Task: estimate the transition-state theory on r2SCAN+rVV10 result for the reaction SiH2Cl2(g) → SiHCl2* + H* (dissociative adsorption) at the two atoms of one dimer (bare Si and bare Si) on clean Si(001)-(2×1) surface (2.36 nm² cell) (remark: this method missed its lab check on barriers).
Answer: log10 of the rate in s⁻¹ per unoccupied site for gas-phase reactant at 1 Torr crossing the barrier at 400 °C 2.6, log10 of the rate in s⁻¹ per unoccupied site for gas-phase reactant at 1 Torr crossing the barrier at 600 °C 2.4, log10 of the rate in s⁻¹ per unoccupied site for gas-phase reactant at 1 Torr crossing the barrier at 800 °C 2.2, log10 of the rate in s⁻¹ per unoccupied site for gas-phase reactant at 1 Torr crossing the barrier at 1000 °C 2.2, lg(k/s⁻¹), adsorbed state → TS, at 400 °C 11.0 and lg(k/s⁻¹), adsorbed state → TS, at 600 °C 11.2

Task: estimate the transition-state theory on r2SCAN+rVV10 result for the etch step (*O)3SiF + NH3(g) → (*O)2SiF(NH2) + *OH (NH3 breaking the Si-O back bond) on α-cristobalite SiO2(101) with 4.9 single silanols per nm² (1.63 nm² cell) (remark: this method missed its lab check on barriers; a higher saddle may lie on the way).
Answer: log10 of the forward rate per vacant site (s⁻¹) from the gas at a reactant partial pressure of 1 Torr and 250 °C -7.8, log10 of the forward rate per vacant site (s⁻¹) from the gas at a reactant partial pressure of 1 Torr and 600 °C -3.8, log₁₀[k(25 °C)/s⁻¹] for reaction from the adsorbed complex -17.4, log₁₀[k(250 °C)/s⁻¹] for reaction from the adsorbed complex -4.9 and log₁₀[k(600 °C)/s⁻¹] for reaction from the adsorbed complex 1.8

Q: What does transition-state theory on HSE06-D3(BJ)//r2SCAN+rVV10 give for the reaction AsH3(g) → AsH2* + H* (dissociative adsorption) at the two atoms of one dimer (bare Ge and bare Ge) on H/Si(001)-(2×1), H-covered everywhere but the reaction site (2.36 nm² cell) (remark: r2SCAN+rVV10 missed its lab check on barriers)?
A: The log10 of the rate in s⁻¹ per unoccupied site for gas-phase reactant at 1 Torr crossing the barrier at 400 °C is 3.9, the log10 of the rate in s⁻¹ per unoccupied site for gas-phase reactant at 1 Torr crossing the barrier at 600 °C is 3.6, the log10 of the rate in s⁻¹ per unoccupied site for gas-phase reactant at 1 Torr crossing the barrier at 800 °C is 3.5, the log10 of the rate in s⁻¹ per unoccupied site for gas-phase reactant at 1 Torr crossing the barrier at 1000 °C is 3.4, the lg(k/s⁻¹), adsorbed state → TS, at 400 °C is 7.6 and the lg(k/s⁻¹), adsorbed state → TS, at 600 °C is 8.7.